When the neutral point defect Vac_{S} (site 4 of 4) in orthorhombic In3Ga3S8 (Imm2, #44) (simulation box of 28 atoms) is calculated with LDA (remark: doubtful: the average over energy may be far from the value at the Fermi level itself, and can even change the other way), the density of states within about 0.4 eV of the Fermi level is 0.215 states/eV per atom.
We ran r²SCAN on the (111) surface plane of cubic La6NiSn2 (Fm-3m, #225) (5.9 Å slab) and found that its work function is 2.78 eV.
When the neutral point defect In_{As} (site 2 of 2) in orthorhombic InGaAs2 (C222, #21) (simulation box of 24 atoms) is calculated with WC (remark: doubtful), the net spin moment of the cell is 0.144 μB and the largest spin moment on one atom is 0.040 μB.
When the (001) surface plane of triclinic CaCO3 (P-1, #2) (12.5 Å slab) is calculated with HSE06, the calculated smallest direct gap is 6.263 eV.
When the (110) surface plane of monoclinic Ba2Hf3O8 (C2/m, #12) (11.4 Å slab) is calculated with AM05, the ionization energy is 4.60 eV.
When the neutral point defect Vac_{Si} (site 5 of 7) in rhombohedral Ge2Si7C (R3m, #160) (simulation box of 30 atoms) is calculated with r²SCAN, the density of states within about 0.4 eV of the Fermi level is 0.245 states/eV per atom.
We ran MS0 on the (110) surface plane of cubic NaLi2Sb (Fm-3m, #225) (21.5 Å slab) and found that its calculated band gap is 1.22 eV.
When monoclinic SnPb5S3Te2Se (Cm, #8) is calculated with HSE06 (remark: doubtful: it includes the strain energy of another functional's geometry), the energy of mixing from SnPb5S3Te3 and SnPb5S3Se3 in the Cm structure is -1.123 meV/atom.
We ran optB86b-vdW on rhombohedral NaIrPb2O6 (R3, #146) and found that its density of states within about 0.4 eV of the Fermi level is 0.395 states/eV per atom.
When the point defect Re_{Pt} (4-fold site) in trigonal Pt2Si (P31m, #157) (1-in-18 replacement) is calculated with PET-OMat-S (machine-learned potential), the substitution energy is 1.80 eV.
We ran PBEsol on rhombohedral Cs2RbAg3As2 (R-3m, #166) and found that its formation energy is -0.31 eV per atom.
When the point defect As_{Te} in orthorhombic PbCd3Se3Te (Pmm2, #25) (1-in-4 replacement) is calculated with HSE06, the calculated widest gap near the Fermi level is 1.932 eV and the calculated gap between filled and empty levels is 0.000 eV.
We ran r²SCAN on monoclinic ScHf3Al8 (Cm, #8) and found that its lattice constant a is 9.131 Å, its lattice constant b is 5.272 Å and its lattice constant c is 9.136 Å.
We ran r²SCAN+D3(BJ) on Au2SbF8 (C2/m) and found that its density of states within about 0.4 eV of the Fermi level is 0.066 states/eV per atom.
When tetragonal SrPd4Bi2 (P4_2/mnm, #136) is calculated with r²SCAN, the lattice constant a is 8.311 Å, the lattice constant c is 4.346 Å, the density is 10.30 g/cm³, the mean distance to the nearest neighbour is 2.840 Å and the shortest distance between two atoms is 2.759 Å.
When the point defect Ge_{Ta} in monoclinic Ba2BiTaO6 (C2/m, #12) (1-in-4 replacement) is calculated with r²SCAN (remark: doubtful), the net spin moment of the cell is 0.991 μB.